Computed values

Formula	Symmetry	Case	Theory	Result
RbAlP	No. 12	keeping the RbInP lattice	PET-MAD-S 1.6 (machine-learned potential)	VRH shear modulus G 13.95 GPa; isotropic Young's modulus in the Voigt–Reuss–Hill (VRH) scheme 32.32 GPa; VRH Poisson's ratio 0.158; polycrystalline P-wave velocity 3.550 km s⁻¹; polycrystalline transverse sound velocity 2.262 km s⁻¹; Debye temperature from elastic wave velocities 240.6 K
In3Ga2As5	I-4m2	-	MACE-MPA-0 (machine-learned potential)	formation energy per atom -0.27 eV atom⁻¹
CsNa2P	No. 59	-	r²SCAN	hole eff. mass (directional harmonic avg.) 1.281 m_0
Hf2Ni4ZnGa	P-3m1	-1.6% uniaxial strain along [1-100]	PET-OMat-S (machine-learned potential)	ΔE vs. the undeformed cell 2.005 meV per atom; tension-positive uniaxial stress -2.848 GPa